DFT results

1. B2 CdLa: r²SCAN density of states within about 0.2 eV of the Fermi energy 1.327 states/eV per atom, ⟨v_F⟩ 2.990 10⁵ m/s, G_VRH 19.11 GPa, E_VRH 50.36 GPa, second-order elastic constant C11 57.37 GPa, second-order elastic constant C12 40.27 GPa
2. LiMgAs (lithium magnesium arsenide) [P4/nmm]: PET-OMat-S (machine-learned potential) second-order elastic constant C44 48.13 GPa
3. Al3P2As [I-4m2]: rev-vdW-DF2 second-order elastic constant C13 57.60 GPa, second-order elastic constant C33 117.6 GPa, second-order elastic constant C44 57.93 GPa, VRH Poisson's ratio 0.259, hardness (Vickers, empirical estimate) 6.752 GPa, isotropic aggregate V_P 7.014 km s⁻¹
4. Nb2W2C3N [Fmm2]: PBE V/N 11 Å³ per atom